First-principles data

## K3SbSe3S (space group Cmc21)
r2SCAN+rVV10 results
net magnetization: 0.0 μB/atom

## trigonal strontium zinc arsenide SrZn2As2 (space group #164), temperature: 300, grain: 50
Boltzmann equation in r2SCAN results
r2SCAN BTE lattice thermal conductivity at 300 K, averaged over x, y and z: 4.95 W/m·K
κ_lat along the lowest-conductivity axis (T = 300 K, BTE, r²SCAN): 3.32 W/m·K
ratio of largest to smallest principal lattice thermal conductivity at 300 K from the phonon Boltzmann equation at the r²SCAN level: 1.74
mean phonon Γ/ω at 300 K (r2SCAN BTE): 2.1 %
proportion of κL due to wave-like phonon tunnelling at 300 K (Boltzmann equation, r2SCAN): 2 %
κL (r2SCAN, T = 300 K, grain size 50 nm): 2.7 W/m·K

## triclinic AlB2P3O12 (space group #1)
DFT (r2SCAN) results
energy above the convex hull of competing phases: 37 meV per atom

## cubic CaZrF6 (space group Fm-3m)
hybrid DFT (HSE06) results
calculated VBM–CBM gap: 9.3 eV

## BaTiPoO6 (space group P312)
hybrid DFT (HSE06) results
V/N: 16 A^3/atom

## Na2TlBO3 (space group Pmmn)
DFT (r2SCAN) results
electron effective mass for density of states calculations: 1.60 mₑ
minimum directional electron effective mass: 0.31 mₑ
m*e along the heaviest axis: 4.75 mₑ
vertical energy gap from the conduction band edge to the next band up: 0.00 eV
DOS effective mass md* for holes: 1.94 mₑ
smallest principal effective mass of holes: 0.41 mₑ

## orthorhombic intermetallic CaMg2Pd (space group #63)
DFT (r2SCAN) results
ρ: 3.51 g/cm3
energy above the convex hull of competing phases: -9 meV per atom
cohesive energy per atom: 2.88 eV/atom
density of states at the Fermi level: 0.56 per eV per atom

## tetragonal scandium magnesium hydride Sc2MgH2 (space group #139)
DFT (r2SCAN) results
phonon-limited resistivity at 300 K along the most conductive direction (r2SCAN): 17.55 micro-ohm cm

## Zr5Bi3Se (space group P63/mcm)
DFT (r2SCAN) results
calculated VBM–CBM gap: 0.0 eV

## monoclinic SnAs2S (space group #11)
r2SCAN+rVV10 results
heat of formation: -0.3 eV/atom

## tetragonal intermetallic Mg4Rh2ZnSn (space group #123)
r2SCAN+rVV10 results
width of the photon-energy interval showing hyperbolic behaviour: 0.00 eV
chroma C*: 3
CIELAB lightness: 78
colour coordinate a*: 3
CIELAB yellow-blue coordinate b*: 2
lowest of the three principal plasma energies: 4.06 eV

## Y2BiI2 (space group P-3m1)
r2SCAN+rVV10, from the optical spectrum results
free-carrier plasma energy: 2.95 eV

## triclinic Li4Na2Br3Cl3 (space group #1)
r2SCAN, for one domain at 0 K results
abs(d33): 61.9 pC/N

## tetragonal intermetallic LuIr2Be2 (space group #139)
DFT (PBEsol) results
V/N: 14 A^3/atom

## hexagonal hafnium nickel silicide Hf6NiSi2 (space group #189)
DFT (r2SCAN) results
ρ: 11.81 g/cm3
energy above the convex hull of competing phases: 68 meV per atom
cohesive energy per atom: 6.37 eV/atom
density of states at the Fermi level: 0.72 per eV per atom

## orthorhombic Li2B2Se5 (space group #63), temperature: 300
Boltzmann equation in PET-MAD, on a structure that the potential relaxed and DFT didn't results
relative coherence contribution to the lattice thermal conductivity at 300 K (BTE, machine-learned potential): 9 %
relative contribution of four-phonon processes to the scattering of heat-carrying modes at 300 K, from the Boltzmann transport equation with a machine-learned potential: 11 %
phonon mean free path at 50% cumulative lattice thermal conductivity at 300 K (BTE, machine-learning potential): 18.0 nm

## tetragonal CaAl2S4 (calcium thioaluminate) (space group #82)
DFT (r2SCAN) results
net magnetization: 0.0 μB/atom

## cubic intermetallic MgNbPt (space group #216)
r2SCAN, for the best-conducting or the mean polarisation results
energy of the lowest-lying plasmon mode for the most conducting or the mean polarization: 14.63 eV

## rhombohedral Ti2Li2CO2 (space group #166)
DFT (r2SCAN) results
V/N: 9 A^3/atom

## tetragonal intermetallic CaLa5Sn2 (space group #139)
anisotropic Eliashberg theory in PBEsol results
anisotropic Eliashberg Tc: 3.6 K

## orthorhombic rubidium copper selenide RbCuSe (space group #63)
DD-r2SCANH with spin-orbit coupling results
calculated VBM–CBM gap: 3.4 eV

## tetragonal potassium titanium tungsten nitride K2TiWN4 (space group #82)
hybrid DFT (HSE06) results
V/N: 17 A^3/atom

## triclinic S3O8 (space group #1), gap: G0W0
the Bethe-Salpeter equation (on r2SCAN's bands) results
Eb^BSE (lowest singlet exciton): 3.100 eV
E(first bright exciton) − E(S1): 0.000 meV
splitting between the lowest singlet and the first non-dark singlet: 0.000 meV
total oscillator strength of the lowest bright exciton: 0.40 per nm³
f_osc (first bright exciton, optimal polarization): 1.2 per nm³
exciton singlet–triplet splitting: 1112.7 meV

## LiCuSn (space group P63/mmc), wavelength: 250, thickness: 10
PBEsol, from the optical spectrum results
free-carrier plasma energy: 6.47 eV